Calculated properties

Compound; Symmetry; Case; Method; Remark; Result
TaP; I41md; cleavage on the (001) plane, NbAs-type structure, cut between atomic planes 1.90 Å apart, with Ta outermost on one side and P on the other; RPBE on rescaled r²SCAN geometries; "not checked against measurements; may be of another magnetic state"; "rigid work of separation (both faces together, unrelaxed) 4.66 J/m²; peak traction (in rigid separation, estimated at r2SCAN's peak opening) 35.1 GPa"
AlNTi₂; P6₃/mmc; cleavage along the (10-10) plane, MAX-phase structure, a corrugated cut whose sides interlock by 0.86 Å, with Al outermost on both sides; PBEsol on rescaled r²SCAN geometries; "not checked against measurements; this cut was chosen for its relaxed work, and a flat one may break fewer bonds"; "rigid work of separation (both faces together, unrelaxed) 4.30 J/m²; peak traction (in rigid separation, estimated at r2SCAN's peak opening) 31.2 GPa"
MoSi₂; P6₂22; cleavage along the (10-11) plane, C40 structure, a cut that shares one atomic plane's atoms between the two sides, with Si outermost on both sides; RPBE on rescaled r²SCAN geometries; "not checked against measurements; may be of another magnetic state; treated as a metal, though r2SCAN gives it a small gap; this cut was chosen for its relaxed work, and a flat one may break fewer bonds"; "rigid work of separation (both faces together, unrelaxed) 4.17 J/m²; peak traction (in rigid separation, estimated at r2SCAN's peak opening) 32.4 GPa"
Al2O3; R-3c; cleavage on the (01-11) plane, corundum-type structure, a corrugated cut whose sides interlock by 0.44 Å, with O outermost on both sides; r²SCAN+rVV10 on r²SCAN geometries; "not checked against measurements; this cut was chosen for its relaxed work, and a flat one may break fewer bonds"; "rigid work of separation (both faces together, unrelaxed) 7.12 J/m²; peak traction (in rigid separation, estimated at r2SCAN's peak opening) 50.6 GPa"
ZrO2; P42/nmc; cleavage on the (100) plane, tetragonal structure, cut between atomic planes 1.80 Å apart, with Zr and O outermost on both sides; r2SCAN; not checked against measurements; "rigid work of separation (both faces together, unrelaxed) 4.62 J/m²; peak traction (in rigid separation) 33.3 GPa; opening at the peak traction 0.49 Å; rigid work of separation per broken bond 1.36 eV"
O₂Si; P4₂/mnm; cleavage along the (001) plane, rutile-type structure, cut between atomic planes 1.33 Å apart, with Si and O outermost on both sides; PBEsol on rescaled r²SCAN geometries; not checked against measurements; "rigid work of separation (both faces together, unrelaxed) 9.15 J/m²; peak traction (in rigid separation, estimated at r2SCAN's peak opening) 74.0 GPa"